Simulation summary

B3LYP run on trigonal HgZn3S2Se2 (P3m1), neutral S self-interstitial, calculated in a cell of 48 atoms finished: calculated widest gap near the Fermi level = 1.356 eV, calculated gap between filled and empty levels = 1.356 eV
HSE06 run on Mg5Ga2 (C2/c), Al substituting for Ga, 1 in 8 finished: substitution energy = 0.5 eV
r²SCAN run on orthorhombic SrCaAuSi3 (Fmmm), neutral Ca on the Sr site, 24-atom simulation cell, with respect to the elemental phases finished: formation energy = 0.0 eV
MACE-MPA-0 (machine-learned potential) run on Ti2SiMoC4 (P3m1), Ga substituting for Si (site 1 of 2), 1 in 6 finished: substitution energy = 1.0 eV
r²SCAN run on tetragonal LaIrRhSnP (P4/nmm), (1 0 0) face, 8.2-Å-thick slab finished: density of states within about 0.2 eV of the Fermi level = 0.606 states/eV per atom
PBEsol run on β-WB (Cmcm), Ti-for-W substitution, 1/14 substitution finished: density of states within about 0.4 eV of the Fermi level = 0.368 states/eV per atom
HSE06 run on CaPdGe (P21/c), (010) surface, 11.4 Å film finished: calculated band gap = 0.0 eV
r²SCAN run on orthorhombic TlNiO3 (Pnma), (1 0 0) face, 5.3-Å-thick slab finished: mean distance to the nearest neighbour = 1.929 Å, distance between the film's outermost nuclei = 4.508 Å, shortest distance between two atoms = 1.819 Å
PBEsol run on monoclinic SnSi2N4 (Pm), Sb-for-Si substitution (site 3 of 4), 1/8 substitution finished: net spin moment of the cell = 0.976 μB, largest spin moment on one atom = 0.287 μB
HSE06+D3(BJ) run on triclinic Bi5SbS4Te5 (P1), neutral missing Bi atom (site 2 of 5), calculated in a cell of 30 atoms finished: calculated widest gap near the Fermi level = 0.831 eV, calculated gap between filled and empty levels = 0.000 eV
r²SCAN run on rhombohedral PdRuF6 (R-3), (10-10) face, 4.3-Å-thick slab finished: density of states within about 0.2 eV of the Fermi level = 0.289 states/eV per atom, spin polarisation near the Fermi level = -4.89 %, largest spin moment on one atom = 1.646 μB
PET-MAD-S 1.6 (machine-learned potential) run on orthorhombic Ti3TaNb2GeSi2 (Amm2) finished: formation energy = -0.7 eV per atom
PBEsol run on Sc7GaN8 (C2/m), neutral N vacancy (site 3 of 4), 32-atom cell finished: calculated widest gap near the Fermi level = 0.540 eV, calculated gap between filled and empty levels = 0.000 eV
r²SCAN run on Ni6ZnGa8 (R-3), neutral Ga interstitial, 30-atom cell, from the pure elements finished: formation energy = 0.7 eV
HSE06 run on rhombohedral ordered CdS0.25Te0.75 (R3m), neutral missing Cd atom (site 3 of 4), 32-atom simulation cell, with respect to the elemental phases (remark: doubtful: it includes the strain energy of another functional's geometry) finished: formation energy = 3.8 eV
PBEsol run on monoclinic MnSbTe (P2_1/c), (0 0 1) face, 11.8-Å-thick slab finished: net magnetic moment = 0.6 μB per atom
LDA run on cubic ZnN2O6 (Pa-3), neutral missing O atom, 36-atom simulation cell, with respect to the elemental phases (remark: doubtful: it includes the strain energy of another functional's geometry) finished: formation energy = 1.9 eV
HSE06 run on monoclinic Y4Ga3Au (Cm) finished: density of states within about 0.4 eV of the Fermi level = 0.634 states/eV per atom
r²SCAN run on ZrNiGe half-Heusler, (1 1 0) face, 4.1-Å-thick slab finished: surface energy = 2.1 J/m²
HSE06 run on trigonal Zr6NO (P-31c), B-for-O substitution, 1/4 substitution finished: substitution energy = 5.3 eV
PBEsol run on trigonal Hf3RhCo2Al3 (P31m), neutral missing Hf atom, 27-atom simulation cell, with respect to the elemental phases finished: formation energy = 3.6 eV
PBEsol run on Cd2Zn3Se2Te3 (Cm), (010) surface, 4.3 Å film finished: ionization potential = 5.5 eV
r²SCAN run on delafossite CuGaO2, Rh-for-Cu substitution, x_Rh = 14.3% finished: lattice constant a = 2.959 Å, lattice constant c = 17.32 Å, mean distance from the doped site to its 2 nearest neighbours = 2.021 Å, change in volume per atom = 0.537 %
HSE06 run on rhombohedral Sc4AgIn2Ga (R-3m), (10-10) face, 4.2-Å-thick slab finished: work function = 3.7 eV
r²SCAN+SOC run on hexagonal Au3Ag3Ga (P6_3/m), Ge-for-Ga substitution, 1/4 substitution (remark: doubtful: it includes the strain energy of another functional's geometry) finished: substitution energy = 0.6 eV
TASK run on chalcopyrite CuGaS2 (I-42d), C-for-Ga substitution, x_C = 25% finished: calculated widest gap near the Fermi level = 0.573 eV, calculated gap between filled and empty levels = 0.573 eV [experiment: undoped CuGaS2 (chalcopyrite, I-42d): band gap 2.5 eV]
SG4 run on Pb2SnSTe2 (P-3m1), (11-20) surface, 6.6 Å film finished: work function = 4.1 eV
PBEsol run on tetragonal Ni2AuIn (I-4m2), (1 0 0) face, 3.8-Å-thick slab finished: work function = 4.4 eV
r²SCAN run on hexagonal LaNiGa (P6_3/mmc), neutral missing Ni atom, calculated in a cell of 24 atoms finished: density of states within about 0.4 eV of the Fermi level = 0.977 states/eV per atom
PBEsol run on Rb2ReI6 (Fm-3m), (111) surface, 6.5 Å film (remark: not the ground state) finished: net magnetic moment = 0.3 μB per atom
PBEsol+DMFT run on L12 CoPt3, Pd-for-Co substitution, 1/8 substitution finished: largest lasting moment of a d shell in the paramagnet = 1.814 μB, largest instantaneous moment of a d shell = 1.985 μB
MACE-MPA-0 (machine-learned potential) run on hexagonal ordered Ta0.5Nb0.5N (P-6m2), (11-20) face, 4.4-Å-thick slab finished: surface energy = 2.6 J/m²